Computed values

atomic O on Cp-precovered Ru(0001) (1.3 Cp/nm²), 1.59 nm² cell | RPBE//rev-vdW-DF2 (remark: the same calculation in rev-vdW-DF2 missed its lab check on clean surfaces; the clean surface's cell may differ in width) | adsorption energy relative to that on the clean surface (positive = destabilized) 0.04 eV